ZrO(SeO4) [C2/c]
functional: r2SCAN
formation energy: -1.9 eV/atom

Ba<sub>2</sub>Sr<sub>5</sub>Bi<sub>3</sub>P<sub>2</sub> [I4/mmm]
functional: r²SCAN+rVV10
formation energy: -1.1 eV/atom

La<sub>2</sub>Ag<sub>2</sub>Ga [C2/m]
functional: r2SCAN
formation energy: -0.4 eV/atom

Ba<sub>3</sub>Ni<sub>4</sub>In<sub>4</sub> [I-43m]
functional: r2SCAN
formation energy: -0.3 eV/atom

Zr4SnC2Te [P-6m2]
functional: r2SCAN
formation energy: -0.9 eV/atom

CaMgGa [Pmmn]
functional: r2SCAN
formation energy: -0.4 eV/atom

Y6AgGe2 [P-62m]
functional: r2SCAN
formation energy: -0.6 eV/atom

Mn<sub>3</sub>FeSi<sub>4</sub> [R3]
functional: r2SCAN
formation energy: -0.3 eV/atom

FeAu<sub>2</sub> [I4/mmm]
functional: r2SCAN
formation energy: 0.1 eV/atom

LaYSc<sub>6</sub> [P-6m2]
functional: r2SCAN
formation energy: 0.1 eV/atom

Sr2Ca5Sn3N2 [Cmmm]
functional: r2SCAN
formation energy: -0.9 eV/atom

KTl2UCl6 [C2/m]
functional: r²SCAN+U
formation energy: -1.8 eV/atom

BaMgBe2Cl8 [R-3]
functional: r2SCAN
formation energy: -2.1 eV/atom

NaBaP<sub>3</sub>O<sub>6</sub>N<sub>3</sub>H<sub>3</sub> [C2/m]
functional: r2SCAN
formation energy: -1.8 eV/atom

LaAcNb<sub>2</sub>O<sub>8</sub> [I-4]
functional: r2SCAN
formation energy: -3.4 eV/atom

LaPtZn<sub>2</sub>Ga [Imm2]
functional: r2SCAN
formation energy: -0.7 eV/atom

FeVSe2 [P21/c]
functional: r²SCAN+rVV10
formation energy: -0.7 eV/atom

Y<sub>3</sub>PdPt<sub>8</sub> [R3m]
functional: r2SCAN
formation energy: -1.0 eV/atom

Ti<sub>6</sub>Ga<sub>2</sub>P [P-62m]
functional: r2SCAN
formation energy: -0.7 eV/atom

Tl<sub>2</sub>CaSnCl<sub>6</sub> [R3]
functional: r²SCAN+rVV10
formation energy: -1.7 eV/atom

Zr<sub>4</sub>Co<sub>4</sub>Si<sub>7</sub> [I4/mmm]
functional: r2SCAN
formation energy: -0.8 eV/atom

La<sub>3</sub>CoGe [P2<sub>1</sub>/m]
functional: r2SCAN
formation energy: -0.4 eV/atom

Zn<sub>2</sub>CrTa<sub>2</sub>O<sub>8</sub> [P-1]
functional: r²SCAN+U
formation energy: -2.5 eV/atom

V2Ni6Pt [C2/m]
functional: r2SCAN
formation energy: -0.2 eV/atom

La<sub>3</sub>Pt<sub>5</sub>Si [Imma]
functional: r2SCAN
formation energy: -1.2 eV/atom

Tl3Pb2US6 [C2/m]
functional: r²SCAN+rVV10
formation energy: -0.9 eV/atom

C<sub>16</sub>H<sub>16</sub>N<sub>2</sub>O<sub>5</sub>S [P2<sub>1</sub>]
functional: r²SCAN+rVV10
formation energy: -0.2 eV/atom

In<sub>2</sub>CrSnCl<sub>6</sub> [P-1]
functional: r²SCAN+U+rVV10
formation energy: -1.1 eV/atom

HgRuCl6 [C2/m]
functional: r²SCAN+rVV10
formation energy: -0.8 eV/atom

V<sub>3</sub>CrRh<sub>6</sub> [P2<sub>1</sub>/m]
functional: r2SCAN
formation energy: -0.4 eV/atom

Zn<sub>5</sub>Ga<sub>7</sub> [C2/m]
functional: r2SCAN
formation energy: 0.1 eV/atom

CsCu<sub>3</sub>TiSe<sub>4</sub> [P2<sub>1</sub>/m]
functional: r²SCAN+rVV10
formation energy: -0.9 eV/atom